RhAl in Pm-3m, dissolved K, rich limits set by the pure elements or spontaneous vacancies, ignoring other compounds by PBEsol on r2SCAN geometries (remark: the same calculation in r2SCAN missed its lab check; may not be converged with the cell's size; this route is in doubt) → equilibrium activation energy of diffusion by Rh vacancies, from its most stable site (Rh-rich) 8.58 eV, equilibrium activation energy of diffusion by Rh vacancies, from its most stable site (Al-rich) 3.09 eV